compound & space group & case & functional & remark & result \\
\hline
Si-Si bond oxidation by peracetic acid in water (Si cluster model Si(SiH₃)₃-SiH₃) & - & 3 further explicit waters, etchant at 1 mol/L, one-step oxidation & PBE0-D3(BJ)/SMD//B3LYP-D4 & this method missed its lab check & reactant-complex free energy at 25 °C, referenced to the free reactants 21.8 kJ/mol; Gibbs energy of the transition state relative to the separated reactants (2 Si-O bonds form, Si-Si breaks, O-O breaks and 3 H transfers, 25 °C) 96.6 kJ/mol; product-complex free energy at 25 °C, referenced to the free reactants -421.2 kJ/mol \\
surface reaction Co(CH₂CHCH₂)(CO)₂_ads → Co(CH₂CHCH₂)(CO)_ads + CO_ads over Co(0001) & - & - & r2SCAN+rVV10//rev-vdW-DF2 & the same calculation in rev-vdW-DF2 missed its lab check; its magnetic state may differ from rev-vdW-DF2's; the saddle has no imaginary mode on a rigid slab; the top lies below the separated reactants or products & activation energy (Ea) relative to the adsorbed reactant state -0.01 eV \\
gas-phase reaction TiEt(NMe2)3 → TiH(NMe2)3 + C2H4 & - & - & ωB97M(2)//PBE0-D3(BJ) & not checked against measurements & enthalpy of activation at 298 K (one step) 156.5 kJ/mol \\
hydroxylated monoclinic ZrO₂ (1̄11) facet with 4.5 μ-OH groups per nm² & - & N atom (in C11H24HfN3; bonded to H, 2 C and Hf; donating an H bond to O) of reacted HfCp(NMe2)3 (turned into C11H24HfN3 (with H from the slab, on O)), coverage 0.75 per nm² & r2SCAN+rVV10 & other products may be lower & nitrogen–hydrogen bond length 1.05 angstrom; nitrogen–carbon bond length 1.47 angstrom; nitrogen–hafnium bond length 2.42 angstrom; H···O hydrogen-bond length (as donor) 1.65 angstrom; height relative to the topmost heavy atom of the surface before adsorption 2.2 angstrom \\
Ge(100)-2×1 saturated with one OH and one H per dimer (OH groups aligned on one side of the row) & - & band of the Hf-N stretch of N bonded to two C and Hf (mixed with the rock of CH3 bonded to N; skeletal bend at N bonded to two C and Hf; the 2nd highest in wavenumber of 3 such; one mode per cell) at the reacting site after the step O-H* + Hf(NEtMe)4 → O-Hf(NEtMe)3* + HNEtMe, 1.3 nm² cell & rev-vdW-DF2 & not checked against measurements; the product may have lower forms & absolute IR intensity A per cell (E-field perpendicular to the surface) 0.0 km/mol \\
amorphous In-Ga oxide (In:Ga = 3:1) & - & In atom (bonded to 6 O; 3.36 Å from the defect) at an O vacancy holding one H (charge +1; as H on metal; the missing O was bonded to 1 In and 2 Ga; nearest metals Ga at 2.1 Å, In at 2.3 Å, Ga at 2.7 Å, Ga at 3.3 Å and In at 3.5 Å) & DFT-r2SCAN & such values missed their lab check, which had only other elements; a learned potential made the glass & ¹¹⁵In quadrupole coupling C_Q (eQV_zz/h) 181 MHz; EFG asymmetry parameter η 0.55 \\
hexagonal GaN & - & substitutional sodium impurity at the gallium site (Na_Ga), charge +1, spin 3/2, about C3v symmetry, nucleus: Ga with 4 N at 1.94 to 1.95 Å, 3.45 Å from the atom with the most spin, mean of 3 alike & DFT-HSE06 & the isotropic part lacks core polarization & ⁶⁹Ga A-tensor eigenvalue of least magnitude -3.09 MHz; intermediate-magnitude principal value of the ⁶⁹Ga hyperfine tensor -3.66 MHz; ⁶⁹Ga principal hyperfine coupling constant (largest in magnitude) -3.79 MHz \\
W((CH3)3CN)2(N(CH3)2) adsorbed on Si-terminated tetragonal WSi2(112) & - & - & rev-vdW-DF2 & this method missed its lab check & formation energy relative to W(s), CH₄(g), NH₃(g) and H₂(g) 5.26 eV \\
H-terminated Si(001)-(2×1) with a subsurface P neighbour (one atom, just below the reaction site) & - & reaction GeH4(g) + H* → GeH3* + H2(g) (exchange with a surface group; the molecule's Ge atom gives one of its own H atoms to the leaving group, and takes the surface's) at a surface Si atom, 2.36 nm² cell & r2SCAN+rVV10 & - & ZPE correction to the adsorption energy of the unreacted adsorbed state 0.03 eV \\
monoclinic hafnium zirconium oxide (HfZrO₄) & Pc, #7 & Crᵢ diffusion, an ordered alloy, path: the lowest for long-range travel along one line, charge +3 & DFT-PBEsol & not checked against measurements & migration barrier 3.06 eV \\
gas-phase dissociative ionization e⁻ + SiF2(OEt) → SiF(OEt)⁺ + F + 2 e⁻ & - & - & PBE0-D3(BJ)//ωB97X-D3(BJ) & not checked against measurements & reaction threshold energy from thermochemistry at 0 K 13.69 eV \\
hydroxylated hexagonal La₂O₃(0001) surface at a coverage of 10.0 OH nm⁻² & - & C atom (in CH3O3S; bonded to 3 H and S) of the adsorbed product of the step OH* + MeSO3H → O3SMe* + H2O, coverage 0.83 per nm² & r2SCAN ΔSCF on r2SCAN+rVV10 geometries & not checked against measurements; one of several forms of this termination; the surface is metastable, as it has a lower form; the product may have lower forms; a little less sure, as it converged slowly & ΔBE(C 1s) vs. C bonded to 3 H and S in CH3SO3H(g) -1.90 eV; final-state (screening) part of the C 1s shift (relative to C bonded to 3 H and S in gaseous MeSO3H) -1.11 eV \\
gaseous InClI & - & name: chloroiodoindium & ωB97M-V//ωB97X-D3(BJ) & not checked against measurements; probably a little low, as the bonds to iodine come out too short & vertical electron affinity (VEA) 2.65 eV; vertical detachment energy (VDE) of the anion 3.58 eV \\
complex of O_S and an adjacent in-plane V_S in a free-standing 2H-phase MoS₂ monolayer & - & - & r2SCAN+rVV10 & not checked against measurements & pair binding energy (neutral defects, energy cost of separating the pair) 0.03 eV \\
SiMe3(OEt) adsorbed on diamond(100)-(2×1), with one H on each dimer atom & - & coverage 0.99 per nm², intact & r2SCAN+rVV10 & - & deformation energy of the substrate 0.00 eV; E_def(adsorbate) 0.02 eV; interaction energy of the strained adsorbate and surface in the distortion/interaction analysis -0.52 eV; nonlocal dispersion component of E_ads -0.41 eV \\
diamond cubic Si & - & substitutional nitrogen (N_Si), charge -1, atom: Si with 1 N at 1.83 Å and 3 Si at 2.35 to 2.43 Å, 1.8 Å from the defect & r2SCAN ΔSCF & such values missed their lab check; one k-point can split like atoms by about 0.3 eV; the frozen core may make Si's shifts 10 to 20% too large & ΔBE(Si 2p) vs. defect-free bulk 0.64 eV; initial-state contribution to the Si 2p core-level shift relative to the perfect crystal 0.58 eV; core-hole screening component of the silicon 2p XPS chemical shift vs. the defect-free crystal 0.06 eV \\